[rev-vdW-DF2] inward diffusion of H at the Ru(10-11) surface, 1.5 H atoms/nm², from its most stable site on the surface to that up to 2.15 Å deep (remark: this method missed its lab check): overall barrier (without zero-point energy) = 1.58 eV, zero-point correction to the barrier = 0.05 eV, rate prefactor (300 °C) = 8e+12 s⁻¹
[LDA] uncharged 180° domain wall in NbOI2-type NbOCl2 monolayer, at +4% strain along the metal-oxygen chain axis with the other axis held, started between two pairs of chains, two walls per 4 cells (remark: not checked against measurements; the wall may be at a saddle, and functionals differ widely): wall energy (negative if stripes are preferred) = 0.80 meV/Å, wall width (from the steepest gradient between rows) = 3.7 Å, peak polar displacement between the walls as a share of the uniform layer's = 1
[r²SCAN] Zn2SnO4 (P4122) with Ce on 6.25% of the Zn sites (1.5×10²¹ cm⁻³), periodic array of neutral dopants, site beside 4 O, at the undoped r2SCAN lattice, site symmetry 2, no spin-orbit coupling (remark: not checked against measurements): mean energy of the second-lowest majority-spin Ce f level in the conduction band (above the valence band edge) = 4.21 eV, bottom of the second-lowest majority-spin Ce f level in the conduction band (above the valence band edge) = 3.90 eV, top of the second-lowest majority-spin Ce f level in the conduction band (above the valence band edge) = 4.31 eV, filling of the second-lowest majority-spin Ce f level in the conduction band = 0.0 %, share on Ce of the second-lowest majority-spin Ce f level in the conduction band = 91 %
[rev-vdW-DF2] surface step NH3* + F* → NH2* + HF* on an Mo(321) slab carrying 10.8 preadsorbed F atoms per nm², simulation cell of 1.11 nm² in the surface plane (remark: this method missed its lab check on clean surfaces' barriers; it binds differently on the clean surface): energy of the transition state less that on the clean surface, both relative to the gas = 1.38 eV
[harmonic transition-state theory on RPBE//rev-vdW-DF2] reaction Rh(hfac)(CO)2* → Rh(CO)2* + hfac* on Rh(111) precovered with 4.5 C2H5 per nm², 1.57 nm² cell, hfac: hexafluoroacetylacetonate (remark: may be too fast, as any rise to the separated fragments isn't counted): log10 of the reaction probability per collision from the gas (300 °C, if the layer doesn't block it) = -42.9
[ωB97X-D3(BJ)] gaseous Ti(CH3CH(CH3)O)3(CH3C(CH3)O): dipole moment = 2.25 D
[r²SCAN] monoclinic hafnium oxide (P2_1/c, monoclinic), vacancy on the O sublattice paired with a Ca-on-Hf substitution, at the O site with 3 Hf neighbors (average distance 2.08 Å), spin moment 0 μB in the +2 charge state and 1 μB in the +1 charge state, with the +1 charge state in a metastable structure (remark: one charge is never the lowest (negative U); from an extrapolated curve; such values missed their lab check): relaxation energy (charge +2, from the geometry of charge +1) = 3.60 eV
[PBEsol ΔSCF on r2SCAN+rVV10 geometries] bare Cu(111), C atom (in C10H14CuO4; bonded to O and 2 C; one of 4 alike) of the adsorbed product of the step Cu(acac)2 → Cu(acac)* + acac*, coverage 1.14 per nm² (remark: its lab check passed, but had no case like this; the product may have lower forms): core-level C 1s binding energy (from the Fermi level, calibrated to one measured line) = 285.86 eV
[r2SCAN+rVV10] bulk Ga2O3 (C2/m), etch reaction 1/2 Ga2O3(s) + 3 HCl(g) + NMe3(g) → GaCl3(NMe3)(g) + 1.5 H2O(g): overall reaction energy per atom removed = -1.71 eV
[r2SCAN on HSE06 geometries] HZO (Pc, monoclinic), La-on-Hf substitution paired with a F-on-O substitution, polar orthorhombic phase, Hf and Zr in alternate (001) planes, charge +1, spin 1/2, on the O site with 1 Hf and 2 Zr at a mean 2.11 Å, about C1 symmetry, nucleus: Zr with 7 O at 2.01 to 2.35 Å, 2.11 Å from the atom with the most spin (remark: a lower, rearranged state exists): quadrupole coupling eQVzz/h of ⁹¹Zr = -15.8 MHz, net spin on the atom (in its Voronoi cell) = -0.011 electrons
[r²SCAN] amorphous indium gallium zinc oxide with an atomic ratio of In:Ga:Zn = 2:1:2, Zn atom (bonded to 3 O; to 4 O without the defect; 2.29 Å from the defect) at an O vacancy (charge 0; the missing O was bonded to 1 Ga and 3 Zn; nearest metals Zn at 1.2 Å, Ga at 1.9 Å, Zn at 2.3 Å, Zn at 2.6 Å and Zn at 3.6 Å) (remark: such values missed their lab check; a learned potential made the glass): quadrupole coupling C_Q of ⁶⁷Zn = 39.6 MHz, field-gradient asymmetry η = 0.52
[ωB97X-D3(BJ)] the gas-phase protolysis SiCl3I + HI → SiCl2I2 + HCl: reaction entropy at 298 K and 1 bar = 1.6 J/(mol K), zero-point contribution to the reaction enthalpy = 1.6 kJ/mol
[HSE] 4H-silicon carbide (P6_3mc, hexagonal), vacancy on the C sublattice paired with a Ti-on-Si substitution, minimum-energy configuration at every charge state (remark: not checked against measurements): lowest principal value of the elastic dipole (positive if it expands the crystal) (charge +2, Fermi level at the valence band top) = -7.9 eV, middle principal value of the elastic dipole (positive if it expands the crystal) (charge +2, Fermi level at the valence band top) = 3.8 eV, highest principal value of the elastic dipole (positive if it expands the crystal) (charge +2, Fermi level at the valence band top) = 10.5 eV
[r²SCAN] a Si dangling bond (backed by three Si) with added SH near the interface of nitrided SiO2 on Si(001), 1.4 Å into the Si from interface 1 (remark: one site in one model; the site was built around H, so may be tight; a lower structure may be missing; its depth differs with its charge; not checked against measurements): passivation reaction energy (negative if exothermic) exchanging atoms with orthorhombic S8 and H2 molecules (Fermi level at mid-gap of Si) = -1.55 eV, passivation reaction energy (negative if exothermic) from H2S, releasing 1/2 H2 (Fermi level at mid-gap of Si) = -1.27 eV
[rev-vdW-DF2] reaction Ir(EtCp)(chd)* → Ir(EtCp)* + chd* on Ir(211) precovered with 5.5 H per nm², 1.82 nm² cell, chd: 1,3-cyclohexadiene (remark: this method missed its lab check on clean surfaces' barriers; an adsorbate's ring lies on the surface, and has nearly left its metal; DFT didn't follow the whole path; the saddle is mainly another motion than the bond's breaking): activation barrier from the adsorbed reactant = 1.51 eV
[LAK on r2SCAN geometries] a-In-Zn-O (cation ratio In:Zn = 2:1), O atom (bonded to 3 In; 2.65 Å from the defect) at an O vacancy holding one H (charge +1; as H on metal; the missing O was bonded to 4 In; nearest metals In at 1.9 Å, In at 2.4 Å, In at 2.4 Å, In at 2.8 Å and Zn at 3.5 Å) (remark: such values missed their lab check; a learned potential made the glass): quadrupole coupling C_Q of ¹⁷O = 4.16 MHz
[binary-encounter-Bethe (BEB) theory on G0W0 levels//ωB97X-D3(BJ)] gaseous ScH, name: scandium monohydride (remark: not checked against measurements; a ground state's spin is unsure; spin-contaminated): total electron-impact ionization cross section at 50 eV = 6.16 Å², total electron-impact ionization cross section at 70 eV = 5.99 Å², total electron-impact ionization cross section at 100 eV = 5.51 Å², total electron-impact ionization cross section at 200 eV = 4.11 Å², total electron-impact ionization cross section at 500 eV = 2.32 Å², total electron-impact ionization cross section at 1000 eV = 1.39 Å²
[RPBE on r2SCAN geometries] pentatitanium trisilicide (P6_3/mcm, hexagonal), K-on-Ti substitution, lowest of the nonequivalent sites, elemental-reference or zero-vacancy-energy bounds for the rich limits, equilibrium with other compounds disregarded (remark: not checked against measurements): solution energy (Ti-rich, K from bulk K) = 5.25 eV, solution energy (Si-rich, K from bulk K) = 4.05 eV
[PBE0-D3(BJ)//ωB97X-D3(BJ)] homogeneous gas-phase protolytic reaction between Zr(CH3O)3Cl and CH3OH producing Zr(CH3O)4 and HCl (remark: the same calculation in ωB97M-V missed its lab check on transition metals' reaction enthalpies): reaction enthalpy at 298 K = 40.4 kJ/mol
[r²SCAN] yttrium oxide (Ia-3, cubic), C-type structure, uniaxial tensile stress along [100] (remark: not checked against measurements; approximate; only a few wavevectors were tested): true stress at the first instability (by a soft phonon) = 34.4 GPa, engineering tensile strain at the first instability = 18.5 %
[PBEsol on HSE06 geometries] zircon-type ZrSiO4, vacancy on the O sublattice paired with a F-on-O substitution, charge -2, spin 1/2, about Cs symmetry, nucleus: Zr with 7 O at 2.23 to 2.79 Å and 1 Si at 2.52 Å, with the most spin (remark: hardly checked against measurements for such a metal; much of the isotropic part may be the PAW potential's error; the isotropic part is numerically unsure by about 3 MHz; the orbital term is left out, and may be large; the isotropic part lacks core polarization): isotropic ⁹¹Zr hyperfine coupling a = 56.6 MHz
[LAK ΔSCF on r2SCAN geometries] a-In-Zn-O (cation ratio In:Zn = 1:5), Zn atom (neighbours O at 1.97, 2.01, 2.02 and 2.02 Å; nearest metal Zn at 2.93 Å; 2.94 Å from the defect) at interstitial H (charge +1; as a hydroxyl; nearest metals Zn at 2.3 Å, Zn at 2.4 Å, Zn at 2.5 Å, Zn at 2.5 Å and Zn at 2.8 Å) (remark: not checked against measurements; a learned potential made the glass; without the cell's charged background, about 0.2 eV higher per unit of positive charge): core-level Zn 2p binding-energy shift (relative to its element's mean in the defect-free film) = 0.15 eV
[r²SCAN] α-quartz SiO2 (P3221), S on O's site next to interstitial H, net spin 1 μB at charge 0 and 0 μB at charge -1, in a metastable form at charge -1 (remark: one charge is never the lowest (negative U); one vibration describes it poorly; such barriers missed their lab check, and real ones can be far lower): classical capture barrier from the configuration-coordinate curves (electron capture at charge 0) = 0.00 eV, Marcus capture barrier (electron capture at charge 0) = 0.00 eV
[HISS] near-interface V_Ga for SiO2 on polar-face GaN, 0.6 Å into GaN from interface 1, Ga-face GaN (0001) / SiO2, mixed 3 N, 1 O coordination (remark: one site in one model; includes a wider rearrangement of the stack; the carrier is trapped on other atoms nearby; not converged with the cell's size; the same calculation in HSE06 missed its lab check): effective correlation energy U (charge +3) = 1.67 eV, effective correlation energy U (charge +2) = -0.82 eV